Simulation summary

LiCo3Fe3SiGe3 [R3m] by PET-OMat-S (machine-learned potential) => Debye temperature from elastic constants 458.7 K
Mg4Sn3SiN8 [P3m1] by PET-OMAD-S+D3(BJ) (machine-learned potential) => Debye temperature from elastic constants 471.2 K
In2AlGaAs3Sb [Pm] by DFT (PBEsol) (remark: doubtful) => Debye temperature from elastic constants 257.9 K
Hf2MoWO10 [Pm] by DFT (PBEsol) => Debye temperature from elastic constants 197.5 K